DFT results

Formula & Symmetry & System & Method & Remark & Result \\
\hline
Sn₃Ge₁₃ & Cm & neutral tin vacancy defect (site 3 of 3), calculated in a cell of 48 atoms & BEEF-vdW & doubtful: a label or description may not fit the structure that was computed & N(E) within ~0.4 eV of E_F 0.157 states/eV per atom \\
La₅P₄S & C2/m & - & rSCAN & - & N(E) within ~0.4 eV of E_F 0.231 states/eV per atom \\
MgNi₆As₂P₂ & Amm2 & - & PBEsol & - & N(E) within ~0.4 eV of E_F 0.550 states/eV per atom; mixing energy relative to MgNi₆As₄ and MgNi₆P₄ in the P6̄m2 structure -8.917 meV atom⁻¹ \\
Hf₄GeSi & P4/mcc & zirconium substituting for hafnium, 1 out of 16 & r2SCAN & - & N(E) within ~0.4 eV of E_F 0.403 states/eV per atom \\
PtAu₂Zn & P4/mmm & neutral gold vacancy defect, calculated in a cell of 32 atoms & r2SCAN+SOC & - & N(E) within ~0.4 eV of E_F 0.214 states/eV per atom \\
Pd₄Pt₅ & I4/mmm & - & LDA & - & N(E) within ~0.4 eV of E_F 1.606 states/eV per atom \\
Ta₁₀Ge₅Si & I422 & - & BEEF-vdW & - & N(E) within ~0.4 eV of E_F 0.399 states/eV per atom \\
BaPt₄In₆ & P6̄m2 & - & optB88-vdW & - & N(E) within ~0.4 eV of E_F 0.360 states/eV per atom \\
paramontroseite VO₂ & Pnma & manganese substituting for vanadium, 1 out of 8 & WC & - & N(E) within ~0.4 eV of E_F 0.477 states/eV per atom; spin polarisation in the vicinity of the Fermi level 79.77 %; total magnetization of the cell 10 Bohr magnetons; largest local magnetic moment (spin contribution) 3.096 Bohr magnetons \\
Ti₆GaSn₂ & P31m & neutral gallium antisite on the tin site, calculated in a cell of 27 atoms & SCAN+rVV10 & - & N(E) within ~0.4 eV of E_F 0.925 states/eV per atom \\
BaW₄O₁₂ & Im3̄m & - & PBEsol & - & N(E) within ~0.4 eV of E_F 0.162 states/eV per atom \\
MoCo₃ & I4/mmm & iron substituting for cobalt (site 1 of 2), dopant: Fe, 6.67% & PBEsol & - & N(E) within ~0.4 eV of E_F 1.135 states/eV per atom; spin polarisation in the vicinity of the Fermi level -12.34 %; total magnetization of the cell 8.561 Bohr magnetons; largest local magnetic moment (spin contribution) 1.772 Bohr magnetons \\
TaNbRu₄Rh₂ & Pmm2 & neutral ruthenium vacancy defect (site 1 of 4), calculated in a cell of 32 atoms & HSE06 & - & N(E) within ~0.4 eV of E_F 0.720 states/eV per atom \\
SrIrGe₂ & C2/c & - & HISS & - & N(E) within ~0.4 eV of E_F 0.356 states/eV per atom \\
ScPtAg & P4/nmm & - & SCAN+rVV10 & - & N(E) within ~0.4 eV of E_F 0.488 states/eV per atom \\
Au₂AgCuIn₂ & P4̄m2 & neutral gold antisite on the silver site, calculated in a cell of 24 atoms & PBEsol & - & N(E) within ~0.4 eV of E_F 0.363 states/eV per atom \\
TaSn₂S₂Se₄ & P3m1 & - & SCAN+rVV10 & - & N(E) within ~0.4 eV of E_F 0.238 states/eV per atom \\
Y₂IrRh & P4/mmm & gold substituting for rhodium, 1 out of 8 & PBEsol & - & N(E) within ~0.4 eV of E_F 0.447 states/eV per atom \\
Zr4C2SO & C2/m & - & SCAN & - & N(E) within ~0.4 eV of E_F 0.281 states/eV per atom \\
Ru₂Rh & P3̄m1 & neutral interstitial carbon atom, calculated in a cell of 54 atoms & r2SCAN & - & N(E) within ~0.4 eV of E_F 0.992 states/eV per atom \\
NiMoB & P4/nbm & - & PBEsol & - & N(E) within ~0.4 eV of E_F 0.731 states/eV per atom \\
In₃Se₄ & - & neutral selenium vacancy defect (6-fold site) in a sheet, calculated in a cell of 28 atoms & r2SCAN & - & N(E) within ~0.4 eV of E_F 0.140 states/eV per atom \\
Mn4GeS8 & R-3m & neutral N interstitial, 26-atom cell & r2SCAN & - & N(E) within ~0.4 eV of E_F 0.299 states/eV per atom; spin polarisation in the vicinity of the Fermi level 63.84 %; total magnetization of the cell 27 Bohr magnetons; largest local magnetic moment (spin contribution) 3.917 Bohr magnetons \\
Sc₅Ag₄Al & P4/mmm & - & PBEsol & - & N(E) within ~0.4 eV of E_F 0.925 states/eV per atom \\